Calculated properties

- clean Si(001) 2×1, reaction Si2Cl6(g) → SiCl3* + SiCl3* (dissociative adsorption; the two halves go to the two atoms of one dimer) at whichever two nearby dimer atoms give the lowest path (bare Si and bare Si), 2.36 nm² slab cell: r2SCAN+rVV10 final-state Si–Si bond length for the shorter of the two newly formed bonds 2.33 Å, length after reaction of the longer of the two Si-Si bonds formed 2.34 Å